Calculated properties

Rh(EtCp)(chd) adsorbed on Rh(111) precovered with 1.3 (EtCp) per nm², 1.57 nm² cell, chd: 1,3-cyclohexadiene | optB88-vdW//rev-vdW-DF2 (remark: the same calculation in rev-vdW-DF2 missed its lab check on clean surfaces) | adsorbate binding energy (negative = attractive) -1.33 eV | adsorption energy penalty vs. the clean surface (positive = weaker binding) 0.19 eV
atomic Cl adsorbed on Ni/Si-terminated NiSi(111) precovered with 1.9 (EtCp) per nm², 1.54 nm² cell | RPBE//rev-vdW-DF2 (remark: the same calculation in rev-vdW-DF2 missed its lab check on clean surfaces) | adsorbate binding energy (negative = attractive) -3.55 eV
O3 on PF3-precovered Ir(111) (2.9 PF3/nm²), A = 1.03 nm² | rev-vdW-DF2 (remark: this method missed its lab check on clean surfaces; a stray imaginary mode, so a lower structure may lie near; an adsorbed state may be short-lived; it may split as it lands) | adsorbate binding energy (negative = attractive) -2.67 eV | adsorption energy penalty vs. the clean surface (positive = weaker binding) 0.01 eV
NO adsorbed on chlorinated rutile TiO2(110) with 2.6 terminal and 2.6 bridging Cl per nm², 0.87 intact molecules per nm² | HSE06-D3//r²SCAN+rVV10 (remark: not checked against measurements; depends on the slab's thickness) | electronic adsorption energy ΔE_ads, exothermic negative -0.44 eV
SF6 adsorbed on GaN(0001), with NH2 on three in four of the top Ga atoms and NH3 on the rest, coverage 0.95 per nm², intact | ωB97M-V//r²SCAN+rVV10 (remark: not checked against measurements; the slab has an unscreened polarization field) | electronic adsorption energy ΔE_ads, exothermic negative -0.24 eV
C2H2 adsorbate on Al/Cu-terminated θ-phase CuAl2(101) | r²SCAN+rVV10//rev-vdW-DF2 (remark: the same calculation in rev-vdW-DF2 missed its lab check) | adsorbate binding energy (negative = attractive) -2.24 eV | formation energy relative to CH4(g) and H2(g) 2.67 eV
Ru(acac)2(CO)2 adsorbed on Al-terminated RuAl(100) precovered with 1.9 CH3CH(CH2)CH3 per nm², 1.61 nm² cell, acac: acetylacetonate | rev-vdW-DF2 (remark: this method missed its lab check on clean surfaces) | adsorbate binding energy (negative = attractive) -4.40 eV | adsorption energy penalty vs. the clean surface (positive = weaker binding) 0.11 eV
SiMe3Cl adsorbed on Cu(100), with half a layer of Cl in fourfold hollows (c(2×2)), 0.99 intact molecules per nm² | r²SCAN+rVV10 (remark: not checked against measurements) | electronic adsorption energy ΔE_ads, exothermic negative -0.37 eV